{"formula": "BaPRb", "sg": "F-43m, no. 216", "case": "on the lattice of KBaP", "xc": "GGA-PBEsol", "calculated band gap [eV]": 1.03}
{"formula": "Au5Cu3", "sg": "P4/mmm", "xc": "GGA-PBEsol", "elastic stiffness coefficient c33 [GPa]": 182.0, "elastic stiffness coefficient c44 [GPa]": 57.29, "Hill-averaged Poisson ratio": 0.402, "longitudinal acoustic velocity (polycrystalline average) [km s⁻¹]": 3.666, "speed of sound (shear waves, polycrystal) [km s⁻¹]": 1.483, "θD^el [K]": 203.1}
{"formula": "S₂Se₄Ti₂V", "sg": "P3m1, no. 156", "case": "on the lattice of TaTi2S2Se4", "xc": "v2-sregTM", "total magnetic moment per atom [Bohr magnetons per atom]": 0.12}
{"formula": "FeMn₂Pd₂Pt", "sg": "P4mm, no. 99", "case": "+3% uniaxial strain along [110], other dimensions held", "xc": "MACE-MPA-0 (machine-learned potential)", "remark": "not the ground state", "strain energy [meV atom⁻¹]": 8.638, "uniaxial tensile stress (negative in compression) [GPa]": 6.048}
{"formula": "NaAlS2", "sg": "R-3m", "xc": "HSE06", "calculated band gap [eV]": 1.97}
{"formula": "Au₄HfScSi₂", "sg": "Amm2, no. 38", "case": "-2.4% biaxial strain in the (001) plane", "xc": "LDA", "average DOS within approximately ±0.2 eV of the Fermi level [states/eV per atom]": 0.291}
{"formula": "AlMn₅Si₂", "sg": "I4/mmm, no. 139", "xc": "MACE-MPA-0 (machine-learned potential)", "incompressibility [GPa]": 143}
{"formula": "C₆H₆N₄O₂", "sg": "P-1, no. 2", "xc": "TASK", "calculated smallest valence-to-conduction band gap at the same k-point [eV]": 3.029}